DFT results

Calculations on Li2HgCl3I in P1 with PET-OMat-S (machine-learned potential) (remark: without LO-TO splitting) yield a highest optical phonon frequency at Γ of 351 1/cm.
Calculations on Si3Ge2Sn in P3m1 (-1.6% uniaxial strain along [0001]) with DFT-r2SCAN yield an energy relative to the unstrained structure of 3.015 meV/atom and a stress along the uniaxial loading direction (positive for tension) of -2.568 GPa.
With SevenNet-0 (machine-learned potential), we obtain for TiNbGa2As2 in P4mm an average volume per atom of 17.0 Å³ per atom.
Calculations on Ti4IrRh3Sb4 in P-43m with PET-OMAD-S (machine-learned potential) yield a transverse sound velocity v_t of the polycrystalline aggregate of 2.376 km s⁻¹ and a Debye temperature (elastic) of 299.0 K.